1. Sn3Pd7Mn2 (I4/mmm, No. 139): r²SCAN volume 16.3 Å³/atom
2. Al4CdAs4S (Cm, No. 8): r²SCAN volume 23.1 Å³/atom